Calculated properties

1. ScIr2Ga4 (R-3m): vdW-DF3-opt2 volume 16 Å³/atom